Computed values

formula; case; theory; remark; result
reaction MoO2(acac)2* → MoO2(CH3C(O)CC(CH3)O)(acac)* + H* on Mo(110); acac: acetylacetonate; harmonic transition-state theory on rev-vdW-DF2; this method missed its lab check on barriers; "base-10 logarithm of the forward reaction rate constant in s⁻¹ at 200 °C 7.8; base-10 logarithm of the forward reaction rate constant in s⁻¹ at 300 °C 8.7; base-10 logarithm of the forward reaction rate constant in s⁻¹ at 400 °C 9.3; base-10 logarithm of the reactive sticking coefficient at 300 °C 0.0"
H-transfer step from adsorbed CHCHCHCHC to the Ru(10-11) surface, CHCHCHCHC* → CHCCHCHC* + H*; -; harmonic transition-state theory on rev-vdW-DF2; "this method missed its lab check on barriers; the saddle is mainly another motion than the bond's breaking"; "base-10 logarithm of the forward reaction rate constant in s⁻¹ at 200 °C 5.1; base-10 logarithm of the forward reaction rate constant in s⁻¹ at 300 °C 6.4; base-10 logarithm of the forward reaction rate constant in s⁻¹ at 400 °C 7.4; log10 of the reverse reaction rate per site in s⁻¹ at unit coverages and 300 °C 4.5"